Simulation summary

When an M-phase (P21/c) ZrO$_2$ (011) film with 4 layers of metal ions and vacuum on both sides (clean surface) is calculated with r2SCAN+rVV10 (remark: not checked against measurements), the E$_{surf}$ (mean of both faces) is 1.73 J/m2, the ΔE$_{tot}$ w.r.t. the bulk P21/c phase is 1025.8 meV per cation and the vacuum-level difference ΔE$_{vac}$ between the two sides (absolute value) is 0.00 eV.

When a vacuum-separated HfO$_2$ (101) slab containing 8 cation planes and constructed from the non-centrosymmetric orthorhombic structure (space group Pca2_1) (P along c, 1 F⁻ adsorbed on the P+ surface and 1 F substituting for O on the P− surface per 36 Å²) is calculated with LDA on r2SCAN+rVV10 geometries (remark: not checked against measurements), the E$_{surf}$ (mean of both faces, relative to the crystal and free HF and H2O at 0 K) is 1.27 J/m2, the formation energy relative to bulk monoclinic P21/c and gas-phase HF and H$_2$O at 0 K is 409.8 meV per cation, the energy of the parent bulk crystal relative to the bulk monoclinic (P21/c) phase is 48.6 meV per cation, the total-energy change from the pristine slab per charge pair introduced at the surfaces, with HF as reactant and H$_2$O as product (negative = exothermic) is -4.243 eV and the vacuum level difference between the polar faces (positive minus negative) is -0.58 eV.

We ran r2SCAN+rVV10 on a vacuum-separated Hf$_{0.5}$Zr$_{0.5}$O$_2$ (001) slab containing 6 cation planes and constructed from the non-centrosymmetric orthorhombic structure (space group Pca2_1) (polar axis c, Hf and Zr in alternate planes, at +1.5% biaxial strain, with 1 × (OH⁻ added on the positive face and H⁺ added on the negative face) per 27 Å² cell) (remark: not checked against measurements) and found that its E$_{surf}$ (mean of both faces, relative to the equally strained crystal and free H2O at 0 K) is 1.45 J/m2, its energy relative to the bulk monoclinic (P21/c) phase without strain and free H2O at 0 K is 470.9 meV per cation and its bulk energy change from the unstrained monoclinic (P21/c) phase to the parent crystal at the slab's strain is 61.0 meV per cation.

We ran r2SCAN on r2SCAN+rVV10 geometries on an isolated TiO$_2$(001) slab of 2 cation layers cleaved from bulk anatase (I41/amd) (clean surface) (remark: not checked against measurements) and found that its E$_{surf}$ (mean of both faces) is 1.14 J/m2 and its vacuum-level difference ΔE$_{vac}$ between the two sides (absolute value) is 0.00 eV.